{"compound": "orthorhombic ScPtGa", "space_group": "Pnma, orthorhombic", "system": "(100) slab, terminated by Sc over Ga", "method": "r2SCAN", "surface energy [J/m^2]": 1.5}
{"compound": "orthorhombic ordered Ba₀.₇₅Sr₀.₂₅O", "space_group": "Cmmm, orthorhombic", "system": "self-trapped electron", "method": "r2SCAN", "remark": "no self-trapped carrier was found", "self-trapping energy [eV]": 0.00}
{"compound": "tetragonal Ni₃Cu", "space_group": "P4/mmm, tetragonal", "system": "(100) slab, terminated by a half layer of Ni over NiCu", "method": "r2SCAN", "out-of-plane displacement of outer nickel atoms (positive away from the slab centre) [Å]": -0.15}
{"compound": "monoclinic dilithium naphthalenedicarboxylate (C₁₂H₆Li₂O₄)", "space_group": "P2₁/c, monoclinic", "system": "Cl_O center, Wyckoff position 4e at (0.08, 0.04, 0.69)", "method": "DD-RSH-CAM", "remark": "further charges may be stable", "(+1/0) charge transition level above the VBM [eV]": 2.57, "(+1/0) charge transition level below the CBM [eV]": 1.92}